VASP (PBE-D3) gives LAU-framework SiO2 at a temperature of 243 K and a pressure of 1 bar (pure Kr) a diffusion barrier of 6.71 RT and a log10 of the Henry coefficient KH in mol/(kg bar) of 1.96.